First-principles data

magnesium telluride (P6_3mc), uniaxially strained by +2% along [11-20] by PBEsol -> frequency of the lowest Γ-point optical mode (negative values denote imaginary frequencies) 28.19 cm⁻¹, average electronic part of the relative permittivity 5.591